First-principles data

Hf2SiAsTe2, neutral Hf-on-Te antisite in a sheet, 54-atom cell by PBEsol (remark: doubtful) → work function 4.11 eV
naquite (FeSi), substitutional vanadium on the iron site, 1 of 16 replaced by r2SCAN (remark: doubtful: the moment doesn't fit the electron count, so bands are partly filled on this k-mesh) → net spin moment of the cell 17.68 μB, largest spin moment on one atom 1.547 μB
MgCuInTe3 (magnesium copper indium telluride) (Cm, monoclinic) by r2SCAN → volume 31.5 Å³/atom
Ag1 Ba1 Na1 Se4 Sn1(100) slab (I-4, tetragonal), 14.8-Å-thick slab by N12-SX → ionization energy 5.82 eV
intermetallic SrPtGa3 (Cmcm, orthorhombic) by PBEsol (remark: without LO-TO splitting) → top optical phonon 225 cm-1
intermetallic Co2PdNi(100) slab (I-4m2, tetragonal), 7.3-Å-thick slab by r2SCAN → mean distance to the nearest neighbour 2.457 Å, distance between the film's outermost nuclei 5.788 Å, shortest distance between two atoms 2.404 Å
ZnAl2O4 spinel (Fd-3m), Se substituting for O, 1 in 16 by HSE06 → substitution energy 6.37 eV
Rb2P3 (Fmmm), neutral F interstitial, 30-atom cell, P-rich by LDA (remark: doubtful: it includes the strain energy of another functional's geometry) → defect formation energy -3.67 eV
Pt5AgZn6 (Cmmm) by r2SCAN+SOC (remark: doubtful: it includes the strain energy of another functional's geometry) → energy of formation -0.50 eV/atom
Zr2Se3Te (Cm), sheet, 1 layer by TASK → ionization energy 5.33 eV
intermetallic RuNi2Cu(110) slab (P4/mmm, tetragonal), 7.3-Å-thick slab by BEEF-vdW → work function 5.04 eV
intermetallic MgLaZn2In (I-4m2, tetragonal) by PBEsol → volume 21.8 Å³/atom
intermetallic Ti3Sn (Pm-3m, cubic), substitutional silicon on the titanium site (Si_{Ti}), 1 of 24 replaced by r2SCAN+SOC → substitution energy -0.24 eV
intermetallic HfPtPd2, thin film exposing the (100) face, thickness ≈ 10 Å, indexed as {110} in the underlying tetragonal cell by vdW-DF3-opt1 → density of states within about 0.2 eV of the Fermi level 0.384 states/eV per atom
La2ZnCrO6 (R-3) by CHGNet 0.3.0 (machine-learned potential) → volume 12.2 Å³/atom
monoclinic Cu2SiS3 (Cc), V substituting for Si, 25% V by HSE06 (remark: doubtful) → lattice constant b 11.23 Å, change in volume per atom 0.945 %